{"compound": "In2Zr5N3", "space_group": "R-3m, no. 166", "method": "PBEsol", "E_f [eV/atom]": -1.37}
{"compound": "BiSnIn2Au", "space_group": "P3m1, no. 156", "method": "BLYP", "E_f [eV/atom]": 0.00}
{"compound": "InCo2", "space_group": "P6_3/mmc, no. 194", "method": "PET-OMat-S (machine-learned potential)", "E_f [eV/atom]": 0.30}
{"compound": "In4Bi3Ni5", "space_group": "P3m1, no. 156", "method": "r2SCAN", "E_f [eV/atom]": 0.09}